Simulation summary

a free-standing (112) film of 8 cation layers cut from tetragonal (P42/nmc) HfO2 (indexed on a 3.6 × 3.6 × 5.2 Å cell, with 2 H2O taken up on each face per 36 Å² cell) was studied in PBEsol on r²SCAN+rVV10 geometries (remark: not checked against measurements; it may have no barrier to the lower form; sensitive to the arrangement of H; only metastable), where its unsigned vacuum potential jump ΔV$_{vac}$ between opposite faces equals 0.00 eV.

a vacuum-separated ZrO$_2$ (-111) slab containing 5 cation layers and constructed from the monoclinic structure (space group P21/c) (with 1 HCl taken up on each face per 44 Å² cell) was studied in LDA on r²SCAN+rVV10 geometries (remark: not checked against measurements; sensitive to the arrangement of H), where its unsigned vacuum potential jump ΔV$_{vac}$ between opposite faces equals 0.00 eV.